Calculated properties

Within ωB97M-V (PySCF, def2-TZVPD), the insertion CF(OH) + H3Si–NH2 → H3Si–CF(OH)–NH2 is found to have a complex binding energy of -61.13 kJ/mol. Within CCSD(T) at the basis limit, the insertion Si(OH)(NH2) + H3Si–PH2 → H3Si–Si(OH)(NH2)–PH2 is found to have a complex binding energy of 7.36 kJ/mol, an insertion barrier height of 85.57 kJ/mol and an energy change of the reaction of -118.50 kJ/mol.